scalar-relativistic r2SCAN run on an isolated pair of neutral O and Ne atoms, lowest electronic state found, the interaction energy over the bare nuclei's repulsion (remark: not checked against measurements) finished: screening function φ(0.7 Å) = 0.0398, screening function φ(0.8 Å) = 0.0262, screening function φ(0.9 Å) = 0.0176, screening function φ(1 Å) = 0.0122, screening function φ(1.1 Å) = 0.00882, screening function φ(1.2 Å) = 0.00667